Calculated properties

compound  system  method  remark  molecular adsorption energy (negative if bound) [eV]
amorphous SiO2 with 4.1 OH per nm²  MoF6 adsorbed on a full inhibitor layer of ethanol (bound by EtOH + OH* → C2H5O* + H2O; 3.4 per nm²), 1.45 nm² cell  rev-vdW-DF2//r2SCAN+rVV10  not checked against measurements; one patch of a glass that a learned potential made; the slab has a lower form  -0.30